* Cd diffusion along the Σ5 (310)[001] symmetric tilt grain boundary in fcc Cu: RPBE (remark: the same calculation in r2SCAN missed its lab check) E$_{seg}$ relative to the most stable bulk Cu site (negative = bound) -0.88 eV